Compound, Symmetry, Case, Theory, Remark, Result
CsReCl6, -, "thin film exposing the (11-20) face, about 14 Å thick (on the ordered crystal's own axes), with I for the outermost Cl", r²SCAN, -, workfunction 6.30 eV
InAlTe3, Cmc21, -, rVV10, doubtful: the gap is so narrow that the bands may be inverted, hole conductivity effective mass (directional harmonic mean) 0.444 m₀